DFT results

Ta2FeB2 (space group P4/mbm) / DFT-r2SCAN / sizes of spin moments (with spin-orbit coupling, Fe) 2.19 μB
Mg2ScHf3N6 (space group C2/m) / DFT-r2SCAN / colour CIELAB (L*) 43 / colour CIELAB (a*) -4 / colour CIELAB (b*) -17 / colour CIELAB (C*) 17